Calculated properties

formula, space group, system, functional, remark, result, expt.
KLi6BiO6, R-3m, "+1.5% uniaxial strain along [1-100], other dimensions held", PBE, -, mean nearest-neighbour distance 2.067 Å; d_min(O–first shell) 1.972 Å; longest O–X distance (X = first-shell neighbor) 2.171 Å, -
cubic CsPbBr3, Pm-3m, -, r2SCAN, -, computed bandgap energy 2.06 eV, -
monoclinic LiZn2O3, C2/c, -2.4% uniaxial strain along [010], r2SCAN, -, cell volume per atom 9.1 Å3/atom, -
tetragonal Ca2ZrSnO6, P4/mmm, -, HSE06@PBE, -, computed bandgap energy 4.14 eV, -
L12 Pt3Fe, -, -, PBEsol, not the ground state, mean density of states in a window of roughly ±0.2 eV centred on E_F 1.115 states/eV per atom; average v_F 3.106 10⁵ m/s; spin polarization ratio near the Fermi energy -35.88 %; highest spin moment of any atom 3.213 Bohr magnetons, ordered moment 3.3 μB (for Fe)
rhombohedral Ga, R-3m, -, r2SCAN, -, mean density of states in a window of roughly ±0.4 eV centred on E_F 0.221 states/eV per atom, -
trigonal Ag2InSn, P3m1, -, optB88-vdW, doubtful: it includes the strain energy of another functional's geometry, heat of formation 0.13 eV atom⁻¹, -
CuC2N2Se2, -, isolated sheet, LDA, -, vacuum work function 5.38 eV, -